Q: What does PBEsol give for AgCuZnTiSe4 [I-4]?
A: The hole conductivity effective mass (directional harmonic mean) is 0.827 m₀.

Q: What does TM give for trigonal PbAl$_{2}$ZrO$_{6}$ [P$\bar{3}$m1, trigonal]?
A: The hole conductivity effective mass (directional harmonic mean) is 1.418 m₀.

Task: estimate the LMBJ result for monoclinic AgZn$_{2}$AlS$_{3}$O [Cm, monoclinic] (remark: doubtful).
Answer: hole conductivity effective mass (directional harmonic mean) 1.296 m₀

Q: What does LDA give for monoclinic Sr$_{2}$CdO$_{2}$Br$_{2}$ [C2/m, monoclinic]?
A: The hole conductivity effective mass (directional harmonic mean) is 1.938 m₀.

Task: estimate the r2SCAN+rVV10 result for orthorhombic Sr$_{4}$SeTe$_{2}$S [Cmmm, orthorhombic].
Answer: hole conductivity effective mass (directional harmonic mean) 0.416 m₀ and E$_{mix}$ (ref. Sr$_{4}$SeTe$_{3}$ and Sr$_{4}$SeS$_{3}$, both Cmmm) 59.16 meV atom⁻¹

Q: What does r²SCAN give for monoclinic Sc$_{2}$InBN$_{4}$ [Pm, monoclinic]?
A: The hole conductivity effective mass (directional harmonic mean) is 0.726 m₀.

Q: What does LAK give for cubic Sr$_{2}$TlTaO$_{6}$ [Fm$\bar{3}$m, cubic] (remark: doubtful)?
A: The hole conductivity effective mass (directional harmonic mean) is 0.634 m₀.

Task: estimate the AM05 result for NaAgTe [F-43m].
Answer: hole conductivity effective mass (directional harmonic mean) 0.188 m₀, isotropic shear modulus μ (Hill approximation) 12.00 GPa, Young's modulus E in the Hill approximation 31.96 GPa, elastic stiffness constant C$_{11}$ 46.02 GPa and elastic stiffness constant C$_{12}$ 24.44 GPa